Calculated properties

Calculations on the CCHCCH2O* + O* → CCHCCHO* + OH* step on the (10-11) surface of Ru with r2SCAN+rVV10//rev-vdW-DF2 (remark: not checked against measurements) yield a reaction energy (each species adsorbed separately) of 0.19 eV.
Calculations on the reaction [C4H10O3Si]H* + Ru(EtCp)2 → [C4H10O3Si]Ru(EtCp)* + EtCpH (Ru(EtCp)2 = bis(ethylcyclopentadienyl)ruthenium) at a full inhibitor layer of butyltrihydroxysilane (bound by Si(nBu)(OH)3 → SiC4H11O3* + H*; 2.8 per nm²), less one molecule per cell, on methyl-functionalized amorphous SiO2 (model of SiOCH) with 2.8 Si-CH3/nm² and 1.4 OH/nm² (1.45 nm² cell) with optB88-vdW//r2SCAN+rVV10 (remark: not checked against measurements; one patch of a glass that a learned potential made; the separated products may be too high; the slab may have a lower form) yield a reaction energy (from the separated reactants to the separated products) of 1.44 eV.
With RPBE//rev-vdW-DF2, we obtain for the reaction cyclo[CCCCHCHCH]* → CCHCHCHCC* on Al-terminated RuAl(100) (remark: not checked against measurements) a reaction energy (each species adsorbed separately) of 1.68 eV.
Calculations on the MoF5* + B* → MoF4* + BF* step on the (110) surface of Mo with r2SCAN+rVV10//rev-vdW-DF2 (remark: this method puts whole depositions too far uphill) yield a reaction energy (each species adsorbed separately) of -0.80 eV.
Calculations on the conversion of the adsorbates Al(CH3CH(CH2)CH3)3Br and ScBr2 into the adsorbates Al(CH3CH(CH2)CH3)2Br and Sc(CH3CH(CH2)CH3)Br2 on Al3Sc(111) terminated by a mixed Al–Sc layer with rev-vdW-DF2 (remark: this method puts whole depositions too far uphill) yield a reaction energy (each species adsorbed separately) of -0.78 eV.
With rev-vdW-DF2//r2SCAN+rVV10, we obtain for the reaction O-[C4H12NSi]* + Mo(NMe2)4 → O-Mo(NMe2)3* + [C4H12NSi]NMe2 (Mo(NMe2)4 = tetrakis(dimethylamido)molybdenum) at a full inhibitor layer of bis(dimethylamino)dimethylsilane (bound by SiMe2(NMe2)2 + H* → SiC4H12N* + C2H7N; 1.8 per nm²) on a-Al2O3 (7.2 OH/nm²) (1.11 nm² cell) (remark: not checked against measurements; its electronic state is in doubt; one patch of a glass that a learned potential made; the slab has a lower form) a reaction energy (from the separated reactants to the adsorbed products) of 1.55 eV.
With optB88-vdW//rev-vdW-DF2, we obtain for AlClF(ads) → AlCl(ads) + F(ads) on Al-terminated Al3Ta(110) (remark: this method puts whole depositions too far uphill) a reaction energy (each species adsorbed separately) of 0.65 eV.
Calculations on the surface reaction SiClCH2CHCH2* → SiCH2CHCH2* + Cl* on the Si-terminated PtSi(011) surface (axes b < a < c) with r2SCAN+rVV10//rev-vdW-DF2 (remark: not checked against measurements) yield a reaction energy (each species adsorbed separately) of -0.25 eV.
Calculations on the reaction Al(CH2CHCH2)(CH3)* → Al(CH3)* + CH2CHCH2* on Al/Co-terminated CoAl(110) with rev-vdW-DF2 (remark: this method puts whole depositions too far uphill) yield a reaction energy (each species adsorbed separately) of -0.24 eV.
Calculations on the reaction EtSH → SEt* + H* (by S-H scission, opening one of the surface's Si-N bonds; EtSH = ethanethiol) on amorphous Si3N4 with 4.3×10¹⁴ cm⁻² NH2 and 4.3×10¹⁴ cm⁻² NH (1.16 nm² cell) with HSE06-D3(BJ)//r2SCAN+rVV10 (remark: not checked against measurements; its edge-sharing tetrahedra may be unusually reactive; one patch of a glass that a learned potential made; the slab has a lower form) yield a reaction energy (from the separated reactants to the adsorbed products) of -0.62 eV.
With optB88-vdW//r2SCAN+rVV10, we obtain for the reaction [C4H9O3P]H* + MoCl5 → [C4H9O3P]MoCl4* + HCl at a full inhibitor layer of butylphosphonic acid (bound by BuPO3H2 → PC4H10O3* + ½ H2; 5.6 per nm²), less one molecule per cell, on TiN (100), bare (1.78 nm² cell) (remark: not checked against measurements; other bonds change too; the separated products may be too high) a reaction energy (from the separated reactants to the separated products) of -0.69 eV.
With RPBE//rev-vdW-DF2, we obtain for the decomposition of surface-bound C2H6 to 2 surface-bound CH3 fragments on aluminum/rhodium-terminated RhAl(110) (remark: not checked against measurements) a reaction energy (each species adsorbed separately) of 1.04 eV.
Calculations on the reaction MoF* + H* → Mo* + HF* on Mo/N-terminated β-Mo2N(001) with rev-vdW-DF2 (remark: this method puts whole depositions too far uphill) yield a reaction energy (each species adsorbed separately) of 2.15 eV.
With optB88-vdW//rev-vdW-DF2, we obtain for the reaction NbBr4* → NbBr3* + Br* on Si-terminated NbSi2(10-12) (remark: this method puts whole depositions too far uphill; the surface itself rearranges) a reaction energy (each species adsorbed separately) of -0.65 eV.
With ωB97M-V//r2SCAN+rVV10, we obtain for the reaction [C4H10O3Si]H* + HfCp(NMe2)3 → [C4H10O3Si]Hf(C5H5)(NMe2)2* + HNMe2 (HfCp(NMe2)3 = (cyclopentadienyl)tris(dimethylamido)hafnium) at a full inhibitor layer of butyltrihydroxysilane (bound by Si(nBu)(OH)3 + OH* → SiC4H11O3* + H2O; 4.2 per nm²) on a-HfO2 (6.7 OH/nm²) (1.19 nm² cell) (remark: not checked against measurements; one patch of a glass that a learned potential made; the reference layer relaxed to a lower form; the separated products may be too high) a reaction energy (from the separated reactants to the separated products) of -0.94 eV.
Calculations on the reaction Mo(CH3NCH2)(N(CH3)2)3* → Mo(N(CH3)2)3* + CH3NCH2* on Si-terminated hexagonal MoSi2(10-11) with optB88-vdW//rev-vdW-DF2 (remark: this method puts whole depositions too far uphill) yield a reaction energy (each species adsorbed separately) of -1.14 eV.
Calculations on splitting of P(CH3)2* into co-products PCH3* and CH3* on the (111) face of copper with rev-vdW-DF2 (remark: not checked against measurements) yield a reaction energy (each species adsorbed separately) of 0.61 eV.
With optB88-vdW//rev-vdW-DF2, we obtain for splitting of SiH2OC(CH3)(CHC(CH3)(O))* on Ir(111) into co-product adsorbates acetylacetonate (acac*) and SiH2* (acac: acetylacetonate) (remark: not checked against measurements; a pose with a barely broken bond is lower) a reaction energy (each species adsorbed separately) of 0.18 eV.
Calculations on CH3O* dissociation to CH3* + O* at the (111) surface of rhodium with rev-vdW-DF2 (remark: not checked against measurements) yield a reaction energy (each species adsorbed separately) of -0.30 eV.
With r2SCAN+rVV10//rev-vdW-DF2, we obtain for the reaction SiH2N(C(CH3)(NCH(CH3)2))(CH(CH3)2)* → SiHN(C(CH3)(NCH(CH3)2))(CH(CH3)2)* + H* on Ni/Si-terminated NiSi(010) (axes b < a < c) (remark: not checked against measurements) a reaction energy (each species adsorbed separately) of -0.10 eV.
Calculations on the reaction Si(nPr)(OMe)3 → Si(nPr)(OMe)2* + OMe* (Si(nPr)(OMe)3 = trimethoxy(propyl)silane) on a-WO3 with 4.1 OH/nm² (W native oxide model) (1.46 nm² cell) with rev-vdW-DF2//r2SCAN+rVV10 (remark: not checked against measurements; one patch of a glass that a learned potential made) yield a reaction energy (from the separated reactants to the adsorbed products) of -1.18 eV.
Calculations on NiI(ads) → Ni(ads) + I(ads) on mixed Al/Ni-terminated NiAl(110) with optB88-vdW//rev-vdW-DF2 (remark: this method puts whole depositions too far uphill) yield a reaction energy (each species adsorbed separately) of 0.23 eV.
With r2SCAN+rVV10//rev-vdW-DF2, we obtain for the reaction AlH2(N(CH3)3)* → AlH2* + N(CH3)3* on Al-terminated γ-TiAl(110) (remark: this method puts whole depositions too far uphill; the slab's lower magnetic state isn't used) a reaction energy (each species adsorbed separately) of 0.14 eV.
Calculations on the reaction O2* → 2 O* on Si-terminated MnP-type RhSi(011) (axes b < a < c) with r2SCAN+rVV10//rev-vdW-DF2 (remark: not checked against measurements) yield a reaction energy (each species adsorbed separately) of -2.54 eV.
With rev-vdW-DF2, we obtain for the dissociation step Al(CH3CH(CH2)CH3)F_ads → Al(CH3CH(CH2)CH3)_ads + F_ads at the Al/Ir-terminated (110) face of IrAl (remark: this method puts whole depositions too far uphill) a reaction energy (each species adsorbed separately) of 0.85 eV.
Calculations on SiHI3(ads) → SiI3(ads) + H(ads) on Ni-terminated δ-Ni2Si(100) (axes b < a < c) with r2SCAN+rVV10//rev-vdW-DF2 (remark: not checked against measurements) yield a reaction energy (each species adsorbed separately) of -0.73 eV.
Calculations on the reaction [C4H10O3Si]H* + MoCl5 → [C4H10O3Si]MoCl4* + HCl at a full inhibitor layer of butyltrihydroxysilane (bound by Si(nBu)(OH)3 → SiC4H11O3* + ½ H2; 5.4 per nm²), less one molecule per cell, on bare W(110) slab (1.48 nm² cell) with optB88-vdW//r2SCAN+rVV10 (remark: not checked against measurements; the reference layer relaxed to a lower form; the separated products may be too high) yield a reaction energy (from the separated reactants to the separated products) of -1.43 eV.
With rev-vdW-DF2//r2SCAN+rVV10, we obtain for the reaction O-H* + Ru(cymene)(chd) → O-Ru(cymene)(chd·H)* (Ru(cymene)(chd) = (1,3-cyclohexadiene)(p-cymene)ruthenium) on OH-covered Cu2O(100) (5.6 bridging OH per nm²), a model for native Cu oxide (1.43 nm² cell) (remark: not checked against measurements) a reaction energy (from the separated reactants to the adsorbed products) of -0.17 eV.
Calculations on SiClN(C(CH3)(NCH3))(CH3)* → Me-amd* + SiCl* on the Si-terminated NiSi2(111) surface (Me-amd: N,N'-dimethylacetamidinate) with rev-vdW-DF2 (remark: not checked against measurements) yield a reaction energy (each species adsorbed separately) of 0.17 eV.
Calculations on SiFN(CH3)2(ads) → SiN(CH3)2(ads) + F(ads) on Si-terminated TaSi2(10-12) with rev-vdW-DF2 (remark: not checked against measurements) yield a reaction energy (each species adsorbed separately) of 0.25 eV.
Calculations on the reaction Ta((CH3)3CN)(N(CH3)2)3* → Ta((CH3)3CN)(CH3NCH2)(N(CH3)2)2* + H* on N-terminated ε-TaN(10-11) with optB88-vdW//rev-vdW-DF2 (remark: this method puts whole depositions too far uphill) yield a reaction energy (each species adsorbed separately) of -0.90 eV.
With r2SCAN+rVV10//rev-vdW-DF2, we obtain for the reaction cyclo[CH2CH2CH2CH2CH]* → cyclo[CH2CH2CH2CHCH]* + H* on Si-terminated TiSi(210) (axes b < c < a) (remark: not checked against measurements) a reaction energy (each species adsorbed separately) of 0.21 eV.